Computed values

DFT (LDA) predicts that an ultrathin sheet of vanadium(IV) oxide (remark: without LO-TO splitting) has a highest zone-center phonon frequency of 654 cm⁻¹. MACE-MPA-0 (machine-learned potential) gives TaVSi2 (space group R-3m) an elastic constant C44 of 134.1 GPa, a Poisson's ratio (Hill average) of 0.274, a longitudinal speed of sound in a polycrystal of 5.120 km/s, a transverse speed of sound in a polycrystal of 2.857 km/s and an elastic Debye temperature of 383.4 K. DFT-PBEsol predicts that t-zirconium oxide has a static dielectric constant of 50.0. In the lab, ZrO2 (P42/nmc) shows a static permittivity of 26 (tetragonal, ceramic, 298 K, at 100 kHz). DFT-PBE gives Ta3C2 (space group P63/mmc) a density of states within about 0.2 eV of the Fermi level of 0.598 states/eV per atom.